[DFT-HSE06] monoclinic ordered Si0.5Sn0.25Ge0.25 in Cc, #9, -1% uniaxial strain along [001]: lowest optical phonon frequency at Γ (imaginary shown as negative) = 79.05 1/cm